Simulation summary

| compound | case | method | calculated lowest direct band-gap energy E_dir [eV] | measured |
|---|---|---|---|---|
| rhombohedral Al4C3 | uniaxial strain ε = +3% along [11-20] | PBEsol | 1.878 | - |
| trirutile Ta2ZnO6 | - | HSE06 | 4.511 | Ta2ZnO6 (Pbcn): band gap 4.36 eV |